Calculated properties

tetragonal Sr2SnSb2(100) slab [P4/mbm], 4.1 Å film
functional: LDA
remark: doubtful: it includes the strain energy of another functional's geometry
surface energy σ: 0.7 J/m²

LaTl5Te4 [C2/m], (110) surface, 8.9 Å film
functional: HSE
surface energy σ: 0.3 J/m²

monoclinic Ca2Fe2Ge2N(010) slab [C2/m], 9.8 Å film
functional: r²SCAN
surface energy σ: 1.6 J/m²

monoclinic AuHgS(001) slab [C2/m], 19.4 Å film
functional: r²SCAN
surface energy σ: 0.7 J/m²